beta-MoB2, (11-20) facet, film thickness 6.0 Å; GGA-PBEsol; density of states within about 0.2 eV of the Fermi level 0.446 states/eV per atom
NaBr (R-3m), under +1.5% of biaxial strain in the (111) plane; GGA-PBE; lattice constant a 4.322 Å; lattice constant c 10.35 Å